Calculated properties

Mo thermal ALD on Mo(110) with MoOCl3 as the precursor and CO as the co-reactant, doses: 10 Pa for 2 s then 100 Pa for 10 s, with 5 s purges by a mean-field microkinetic model on RPBE//rev-vdW-DF2 (worse than guessing on published processes) (remark: this model missed its lab check; saturation is unsure, as dense layers rebuild the surface; no growth of Mo; that may be false, as this functional puts deposition too far uphill) → net growth per cycle of molybdenum at a deposition temperature of 100 °C 0.00 atoms/nm², net growth per cycle of molybdenum at a deposition temperature of 300 °C 0.00 atoms/nm²